Simulation summary

Task: estimate the r2SCAN result for Ti at the Σ11 (113)[1-10] symmetric tilt grain boundary in fcc Rh (substituting for Rh 2.3 Å from the boundary plane, one solute atom per 0.84 nm²) (remark: this method missed its lab check).
Answer: segregation energy from a substitutional site in bulk Rh (negative if bound) 0.03 eV